{"compound": "LaPtAl3 intermetallic", "space_group": "I4mm", "system": "(103) slab", "method": "r²SCAN", "surface formation energy [J/m^2]": 1.41}